| compound | case | theory | remark | result |
|---|---|---|---|---|
| (2×1)-reconstructed Ge(100) surface with each dimer atom capped by a single H | band of the rock of CH3 bonded to C (the 2nd highest in wavenumber of 4 such; 3 modes per cell) at the reacting site after the step Ge-H* + Hf(NEtMe)4 → Ge-Hf(NEtMe)3* + HNEtMe, in-plane cell area of 1.3 nm² | r²SCAN+rVV10 | not checked against measurements; this method's intensities are noisy on Si and Ge, and weak ones by twofold or more; the product may have lower forms | infrared intensity (per cell, field normal to the surface) 9.3 km/mol |
| clean Ge(001)-2×1, with its top layer of Si | reaction SiH2Cl2(g) → SiHCl2* + H* (dissociative adsorption) at the two atoms of one dimer (bare Si and bare Si), 2.56 nm² cell | HSE06-D3(BJ)//r²SCAN+rVV10 | r2SCAN+rVV10 missed its lab check on barriers | activation barrier (from the adsorbed state) 0.24 eV; transition-state energy (relative to the separated reactants) -0.38 eV; reverse barrier 2.11 eV; overall barrier (largest rise from any state to a later one) 0.24 eV |